Q: What does r2SCAN+rVV10 give for P substituting for Co at the coincidence interface of Si-terminated CoSi2(111) with two sheets of graphene (most stable site, one solute atom per 1.10 nm², matched at 3:7 surface cells, rotated by 10.9°, graphene strained by 0.1% and 0.1%) (remark: an idealized interface, with no sites tried inside the graphene)?
A: The solute-to-nearest-Si distance for the P solute is 2.38 Å, the Bader charge of the phosphorus solute is -1.36 e and the Voronoi volume of the P solute is 16.3 Å³.

Q: What does r2SCAN give for P substituting for Ti at the coherent interface of C54 TiSi2(001) with O-terminated α-quartz SiO2(0001) (most stable site, one solute atom per 0.59 nm², matched at 1:1 surface cells, rotated by 0.1°, SiO2 strained by -2.9% and -3.4%, with a the shortest axis and c the longest) (remark: an idealized interface, with no sites tried inside the SiO2)?
A: The solute-to-nearest-Si distance for the P solute is 2.20 Å, the solute-to-nearest-Ti distance for the P solute is 2.72 Å, the solute-to-nearest-O distance for the P solute is 2.91 Å, the Bader charge of the phosphorus solute is -1.66 e and the Voronoi volume of the P solute is 17.6 Å³.

Task: estimate the r2SCAN result for P-for-W substitution at the (211) twin boundary in C11b WSi2 (most stable site, one solute atom per 0.85 nm²).
Answer: solute-to-nearest-Si distance for the P solute 2.22 Å, solute-to-nearest-W distance for the P solute 2.54 Å, Bader charge of the phosphorus solute -1.22 e and Voronoi volume of the P solute 15.1 Å³